Si, platinum–bismuth complex (Pt_Si–Bi_Si), charge 0, spin 1/2, about Cs symmetry, nucleus: Bi with 3 Si at 2.62 to 2.63 Å and 1 Pt at 2.65 Å, part of the defect, 2.65 Å from the atom with the most spin; DD-PBE0 on HSE06 geometries (remark: the ground state is unsure; the isotropic part lacks core polarization); isotropic ²⁰⁹Bi hyperfine coupling a: 3543 MHz; anisotropic ²⁰⁹Bi hyperfine constant b (A∥ = a + 2b): 132 MHz